{"compound": "LaSc2F9 (lanthanum scandium fluoride)", "space_group": "Cmmm", "method": "PET-MAD-S 1.6 (machine-learned potential)", "E_f [eV atom⁻¹]": -4.2}
{"compound": "W3MoO12 (tungsten molybdenum oxide)", "space_group": "Pmmm", "method": "DFT (PBE)", "E_f [eV atom⁻¹]": -2.1}